compound & space group & case & functional & result \\
\hline
IrB & - & (11$\bar{2}$0)-oriented film, about 14 Å thick, with Ni for the outermost Ir & GGA-PBEsol & vacuum work function 5.22 eV \\
BaRuIrGe$_2$ & I$\bar{4}$m2, no. 119 & - & PET-OMat-S (machine-learned potential) & K$_0$ 60 GPa \\